DFT results

Crystal	Space group	System	Method	Remark	Result
CaV2O5	No. 59	tungsten-for-vanadium substitution (W_V), 1-in-8 replacement	r2SCAN	doubtful	net μ_spin per cell 0.146 μB; largest atomic spin magnetic moment 0.929 μB
Gd3BiO7	No. 63	neutral vacant oxygen site (Va_O) (site 1 of 4), supercell size: 44 atoms	r2SCAN	-	net μ_spin per cell 84 μB; largest atomic spin magnetic moment 6.755 μB
Zr6CI12	No. 148	neutral vacant iodine site (Va_I) (2-fold site), supercell size: 38 atoms	r2SCAN+rVV10	-	net μ_spin per cell 1 μB; largest atomic spin magnetic moment 0.233 μB
BaSb2B2O7	R32	Hf substituting for Sb, 1 in 8	PBEsol	doubtful: the moment doesn't fit the electron count, so bands are partly filled on this k-mesh	net μ_spin per cell 0.555 μB; largest atomic spin magnetic moment 0.010 μB
Rb2NaCrCl6	Fm-3m	Ti substituting for Cr, 1 in 4	BEEF-vdW	-	net μ_spin per cell 10 μB; largest atomic spin magnetic moment 2.886 μB
B3 beryllium sulphide	-	bismuth-for-beryllium substitution (Bi_Be), x_Bi = 12.5%	SCAN	doubtful	net μ_spin per cell 0.264 μB; largest atomic spin magnetic moment 0.043 μB
Co7Al	No. 225	gallium-for-cobalt substitution (Ga_Co) (next to 12 Co), 1-in-28 replacement	N12	doubtful	net μ_spin per cell 35.94 μB
InAl3As4	No. 156	neutral vacant aluminum site (Va_Al) (site 3 of 3), supercell size: 32 atoms	PBEsol	doubtful: the moment doesn't fit the electron count, so bands are partly filled on this k-mesh	net μ_spin per cell 0.773 μB; largest atomic spin magnetic moment 0.149 μB